DFT (r2SCAN) run on m-Hf0.5Zr0.5O2 (space group P21/c) with uncompensated oxygen vacancies at 3.12% of oxygen sites, fully relaxed, single Hf16Zr16O62 SQS (remark: not checked against measurements) finished: mean static dielectric constant at fixed strain = 19.1, one third of the trace of the optical dielectric tensor = 5.11, smallest eigenvalue of the static ε_r tensor at zero strain change = 15.7, intermediate principal value of the clamped static dielectric tensor = 19.7, maximum principal value of the clamped static dielectric tensor (constant strain) = 21.8
DFT-LDA run on perovskite polymorph of SrTiO3, (111)-oriented film under 0% biaxial strain, space group P-1, pseudocubic axes with a ≤ b ≤ c, single domain, 0 K, constant strain (remark: the same calculation in r2SCAN+rVV10 missed its lab check; a very soft mode makes the permittivity uncertain normal to the film; functionals disagree over twofold along one direction; functionals disagree on whether it's polar; omits the quantum motion that keeps real SrTiO3 non-polar) finished: orientationally averaged static dielectric constant = 930, static ε_r perpendicular to the film surface = 660, zero-frequency relative permittivity along a = 1130, static ε_r along b = 1220, static permittivity ε_c = 459
r2SCAN+rVV10 with PBEsol's Born charges and ε∞ run on perovskite polymorph of GdScO3, (001) film at +3% biaxial strain, space group Cc, pseudocubic axes a ≤ b, single domain at 0 K and fixed strain (remark: not checked against measurements) finished: orientationally averaged static dielectric constant = 19.7, static ε_r perpendicular to the film surface = 18.2, zero-frequency relative permittivity along a = 20.5, static ε_r along b = 20.5, static permittivity ε_c = 18.2
DFT-LDA run on rutile TiO2, (001) film strained 25% of the way to the lattice of SnO2, space group P42/mnm, the ideal rutile cell's axes a ≤ b, single domain at 0 K and fixed strain (remark: the same calculation in r2SCAN+rVV10 missed its lab check; undoped rutile TiO2 comes out much too soft) finished: orientationally averaged static dielectric constant = 353, static ε_r perpendicular to the film surface = 499, zero-frequency relative permittivity along a = 280, static ε_r along b = 280, static permittivity ε_c = 499
DFT (PBEsol) run on polar orthorhombic HfO2 (space group 29) with cation-site Sc at 12.5% and compensating O vacancies on 3.12% of the O sublattice, (111) growth plane, 0% biaxial strain, disorder represented by a single quasi-random Hf28Sc4O62 supercell (remark: not checked against measurements) finished: mean static dielectric constant at fixed strain = 22.7, ε_zz^S (static, z along the film normal) = 22.4, one third of the trace of the optical dielectric tensor = 5.07, static dielectric constant along the long a axis at fixed strain = 20.4, static dielectric tensor component ε_22 at constant strain = 23.2, static k value along the polar c axis at fixed strain = 24.6
hybrid DFT (HSE06) run on polar orthorhombic Hf0.5Zr0.5O2 (space group 29) with cation-site La at 12.5% and compensating O vacancies on 3.12% of the O sublattice, fully relaxed, single Hf14Zr14La4O62 SQS (remark: the polar phase is strongly distorted) finished: mean static dielectric constant at fixed strain = 26.1, static dielectric constant along the long a axis at fixed strain = 22.6, static dielectric tensor component ε_22 at constant strain = 25.8, static k value along the polar c axis at fixed strain = 29.8
hybrid DFT (HSE06) run on tetragonal (P42/nmc) Hf0.5Zr0.5O2 with Ni on 6.25% of the cation sites and compensating vacancies on 3.12% of the O sites, stress-free, one quasi-random Hf15Zr15Ni2O62 cell (remark: the same calculation in r2SCAN+rVV10 missed its lab check; the tetragonal cell is distorted, and is tetragonal only on average) finished: mean static dielectric constant at fixed strain = 30.4, smallest eigenvalue of the static ε_r tensor at zero strain change = 19.5, intermediate principal value of the clamped static dielectric tensor = 29.4, maximum principal value of the clamped static dielectric tensor (constant strain) = 42.3
DFT (r2SCAN) run on tetragonal (P42/nmc) Hf0.5Zr0.5O2:Y with Y at a cation-site fraction of 6.25% and compensating V_O at an O-site fraction of 1.56%, in-plane lattice fixed to the polar phase's (111) plane at +2% biaxial strain, most stable orientation of this phase, one Hf15Zr15Y2O63 special quasirandom structure (remark: the same calculation in r2SCAN+rVV10 missed its lab check; the tetragonal cell is distorted, and is tetragonal only on average) finished: mean static dielectric constant at fixed strain = 35.1, out-of-plane static permittivity at fixed strain, fourfold axis about 55° from the film normal = 29.0, smallest eigenvalue of the static ε_r tensor at zero strain change = 20.1, intermediate principal value of the clamped static dielectric tensor = 35.5, maximum principal value of the clamped static dielectric tensor (constant strain) = 49.6
r2SCAN+rVV10 run on 50 cat.% Zr-doped tetragonal HfO2 (P42/nmc), dopants filling adjacent cation planes in turn normal to the polar-phase c axis, Hf16Zr16O64 supercell, zero stress (remark: this method missed its lab check; functionals disagree widely) finished: mean static dielectric constant at fixed strain = 60.4, smallest eigenvalue of the static ε_r tensor at zero strain change = 17.5, intermediate principal value of the clamped static dielectric tensor = 80.1, maximum principal value of the clamped static dielectric tensor (constant strain) = 83.7
r2SCAN+rVV10 run on ZrO2 with the monoclinic P21/c structure and 12.5% cationic substitution by Ti, in-plane lattice fixed to the polar phase's (001) plane at +2% biaxial strain, most stable orientation of this phase, one Zr28Ti4O64 special quasirandom structure (remark: not checked against measurements) finished: mean static dielectric constant at fixed strain = 22.1, static permittivity normal to the film at fixed strain, with its long axis in the film's plane and its twofold axis in the film's plane = 25.8, one third of the trace of the optical dielectric tensor = 5.07, smallest eigenvalue of the static ε_r tensor at zero strain change = 17.4, intermediate principal value of the clamped static dielectric tensor = 22.8, maximum principal value of the clamped static dielectric tensor (constant strain) = 26.0
DFT (r2SCAN) run on P21/c monoclinic phase of HfO2 with Ca dopants at 6.25% of cation sites and charge-neutralizing O vacancies at 3.12% of sites, in-plane lattice fixed to the polar phase's (001) plane at -2% biaxial strain, most stable orientation of this phase, one Hf30Ca2O62 special quasirandom structure (remark: not checked against measurements) finished: mean static dielectric constant at fixed strain = 16.5, static ε_zz at fixed strain, z along the film normal, the long axis along z and the twofold axis normal to z = 14.7, one third of the trace of the optical dielectric tensor = 4.46, smallest eigenvalue of the static ε_r tensor at zero strain change = 14.3, intermediate principal value of the clamped static dielectric tensor = 17.3, maximum principal value of the clamped static dielectric tensor (constant strain) = 17.9
DFT (PBEsol) run on rutile TiO2 with 1 Nd for Ti and 1 interstitial H in 8 formula units, lowest arrangement found, stress-free, space group P1, the ideal rutile cell's axes a ≤ b, single domain at 0 K and fixed strain (remark: the same calculation in r2SCAN+rVV10 missed its lab check; the rutile cell is partly reconstructed; the cell is polar, so this may be a frozen ferroelectric's response; undoped rutile TiO2 comes out much too soft) finished: orientationally averaged static dielectric constant = 45.1, zero-frequency relative permittivity along a = 37.5, static ε_r along b = 41.5, static permittivity ε_c = 56.3
DFT-LDA run on Sn-doped BaTiO3 perovskite (4 Sn replacing Ti per 8 f.u.), one quasi-random cell, stress-free, space group Cc, pseudocubic axes a ≤ b ≤ c, single domain at 0 K and fixed strain (remark: the same calculation in r2SCAN+rVV10 missed its lab check; the cell is polar, so this may be a frozen ferroelectric's response) finished: orientationally averaged static dielectric constant = 31.0, zero-frequency relative permittivity along a = 33.2, static ε_r along b = 29.8, static permittivity ε_c = 29.8
DFT-LDA run on Pca2₁ HfO2 with Al on 6.25% and Ta on 6.25% of the cation sites, (001) growth plane, -2% biaxial strain, disorder represented by a single quasi-random Hf28Al2Ta2O64 supercell (remark: not checked against measurements) finished: mean static dielectric constant at fixed strain = 20.4, ε_zz^S (static, z along the film normal) = 21.0, one third of the trace of the optical dielectric tensor = 5.17, static dielectric constant along the long a axis at fixed strain = 18.2, static dielectric tensor component ε_22 at constant strain = 22.1, static k value along the polar c axis at fixed strain = 21.0
r2SCAN+rVV10 run on P21/c monoclinic phase of Hf0.5Zr0.5O2 with Er dopants at 6.25% of cation sites and charge-neutralizing O vacancies at 1.56% of sites, in-plane lattice fixed to the polar phase's (001) plane at 0% biaxial strain, most stable orientation of this phase, one Hf15Zr15Er2O63 special quasirandom structure (remark: not checked against measurements) finished: mean static dielectric constant at fixed strain = 18.0, static ε_zz at fixed strain, z along the film normal, the long axis along z and the twofold axis normal to z = 15.5, one third of the trace of the optical dielectric tensor = 4.68, smallest eigenvalue of the static ε_r tensor at zero strain change = 15.2, intermediate principal value of the clamped static dielectric tensor = 19.2, maximum principal value of the clamped static dielectric tensor (constant strain) = 19.7
DFT (PBEsol) run on polar orthorhombic ZrO2 (space group 29) with cation-site La at 12.5% and compensating O vacancies on 3.12% of the O sublattice, (111) growth plane, 0% biaxial strain, disorder represented by a single quasi-random Zr28La4O62 supercell (remark: not checked against measurements; the polar phase is strongly distorted) finished: mean static dielectric constant at fixed strain = 31.8, ε_zz^S (static, z along the film normal) = 28.3, one third of the trace of the optical dielectric tensor = 5.39, static dielectric constant along the long a axis at fixed strain = 25.2, static dielectric tensor component ε_22 at constant strain = 33.1, static k value along the polar c axis at fixed strain = 37.2
DFT (r2SCAN) run on polar orthorhombic ZrO2 (space group 29) with cation-site La at 6.25% and compensating O vacancies on 1.56% of the O sublattice, (001) growth plane, -1% biaxial strain, disorder represented by a single quasi-random Zr30La2O63 supercell (remark: not checked against measurements) finished: mean static dielectric constant at fixed strain = 26.1, ε_zz^S (static, z along the film normal) = 29.4, one third of the trace of the optical dielectric tensor = 4.99, static dielectric constant along the long a axis at fixed strain = 22.2, static dielectric tensor component ε_22 at constant strain = 26.7, static k value along the polar c axis at fixed strain = 29.4
r2SCAN+rVV10 run on tetragonal (P42/nmc) ZrO2:Ga with Ga at a cation-site fraction of 12.5% and compensating V_O at an O-site fraction of 3.12%, in-plane lattice fixed to the polar phase's (001) plane at 0% biaxial strain, most stable orientation of this phase, one Zr28Ga4O62 special quasirandom structure (remark: this method missed its lab check; the tetragonal cell is distorted, and is tetragonal only on average) finished: mean static dielectric constant at fixed strain = 30.8, static permittivity normal to the film at fixed strain, with its fourfold axis in the film's plane = 34.3, smallest eigenvalue of the static ε_r tensor at zero strain change = 23.0, intermediate principal value of the clamped static dielectric tensor = 33.5, maximum principal value of the clamped static dielectric tensor (constant strain) = 35.8
r2SCAN+rVV10 with PBEsol's Born charges and ε∞ run on rutile TiO2 with 2 Ti replaced by Y and 2 O by Cl in a supercell of 8 formula units, lowest arrangement found, stress-free, space group Imma, the ideal rutile cell's axes a ≤ b, single domain at 0 K and fixed strain (remark: this method missed its lab check; undoped rutile TiO2 comes out much too soft) finished: orientationally averaged static dielectric constant = 60.0, zero-frequency relative permittivity along a = 70.5, static ε_r along b = 70.5, static permittivity ε_c = 39.0
r2SCAN+rVV10 run on P21/c ZrO2 with 3.12% of the cations replaced by Sr and 6.25% by Ta, fully relaxed, single Zr29Ta2SrO64 SQS finished: mean static dielectric constant at fixed strain = 20.5, smallest eigenvalue of the static ε_r tensor at zero strain change = 16.4, intermediate principal value of the clamped static dielectric tensor = 21.7, maximum principal value of the clamped static dielectric tensor (constant strain) = 23.4
DFT (r2SCAN) run on monoclinic (P21/c) Hf0.5Zr0.5O2 with Ce on 3.12% of the cation sites, stress-free, one quasi-random Zr16Hf15CeO64 cell finished: mean static dielectric constant at fixed strain = 19.3, smallest eigenvalue of the static ε_r tensor at zero strain change = 16.1, intermediate principal value of the clamped static dielectric tensor = 20.1, maximum principal value of the clamped static dielectric tensor (constant strain) = 21.9
r2SCAN+rVV10 run on polar orthorhombic (Pca21) HfO2 with Ce on 6.25% of the cation sites, (111) film at 0% biaxial strain, one quasi-random Hf30Ce2O64 cell (remark: not checked against measurements) finished: mean static dielectric constant at fixed strain = 22.2, ε_zz^S (static, z along the film normal) = 22.3, one third of the trace of the optical dielectric tensor = 4.88, static dielectric constant along the long a axis at fixed strain = 19.7, static dielectric tensor component ε_22 at constant strain = 24.0, static k value along the polar c axis at fixed strain = 22.9
DFT-LDA run on rutile-phase TiO2 containing 2 Bi in place of Ti and 1 vacant O site per 16 formula units, most stable configuration found, fully relaxed cell, monoclinic Cm, parent rutile axes with a ≤ b, monodomain, constant strain, T = 0 K (remark: the same calculation in r2SCAN+rVV10 missed its lab check; the rutile cell can't hold a distortion that may lower it; the cell is polar, so this may be a frozen ferroelectric's response; undoped rutile TiO2 comes out much too soft) finished: orientationally averaged static dielectric constant = 190, zero-frequency relative permittivity along a = 145, static ε_r along b = 145, static permittivity ε_c = 280
hybrid DFT (HSE06) run on polar orthorhombic (Pca21) Hf0.5Zr0.5O2 with Mg on 3.12% of the cation sites and compensating vacancies on 1.56% of the O sites, stress-free, one quasi-random Zr16Hf15MgO63 cell finished: mean static dielectric constant at fixed strain = 22.7, static dielectric constant along the long a axis at fixed strain = 19.5, static dielectric tensor component ε_22 at constant strain = 24.0, static k value along the polar c axis at fixed strain = 24.4